PbGe$_9$ (I-4m2) was studied in optPBE-vdW, where its density of states within about 0.2 eV of the Fermi level equals 0.121 states/eV per atom.